Computed values

gaseous WOF4(OMe2), name: (dimethyl ether)tetrafluorooxotungsten
functional: ωB97X-D3(BJ)
∠(F–W–O)_max: 101 deg
angle subtended at W by two O atoms: 179 deg